Simulation summary

| crystal | symmetry | case | functional | remark | result |
|---|---|---|---|---|---|
| YRe4Si2 | P42/mnm | (001) surface, 8.2 Å film | SG4 | - | work function 4.51 eV |
| La$_6$PtSe$_5$ | C2/m | $\mathrm{Hf_{La}}$ center (site 1 of 2), on 1 of 18 sublattice sites | DFT (PBEsol) | - | density of states within about 0.4 eV of the Fermi level 0.578 states/eV per atom |
| SnSi$_9$ | I$\bar{4}$ | $\mathrm{Si_{i}}^{0}$ center, periodic cell with 30 atoms | hybrid DFT (HSE06) | doubtful | net spin moment of the cell 0.000 μB |
| HfZr5C4N2 | C2/m | - | SevenNet-l3i5 (machine-learned potential) | - | shear modulus (Hill average) 134.0 GPa; Young's modulus (Hill average) 336.6 GPa; highest zone-centre vibration of the computed cell 635.0 cm⁻¹; energy of mixing from Zr3C2N and Hf3C2N in the P-3m1 structure 2.328 meV/atom; Poisson's ratio (Hill average) 0.256; longitudinal speed of sound in a polycrystal 7.293 km/s |
| Zr$_2$InAl | I4/mmm | (100)-oriented surface, 8.6 Å thin film | DFT (PBEsol) | - | surface energy 1.52 J/m2 |
| Mg$_6$AuGa | I4/mmm | (100)-oriented surface, 7.4 Å thin film | AM05 | - | work function 3.43 eV |
| SnPbCd$_2$Br$_4$I$_4$ | P$\bar{1}$ | - | r2SCAN+rVV10+SOC | doubtful: it includes the strain energy of another functional's geometry | energy of mixing from PbCdBr2I2 and SnCdBr2I2 in the C2/m structure 0.109 meV/atom |
| ScZrIn | P6$_3$/mmc | $\mathrm{Zn_{In}}$ center, on 1 of 12 sublattice sites | PET-OMAD-S (machine-learned potential) | - | substitution energy 0.64 eV |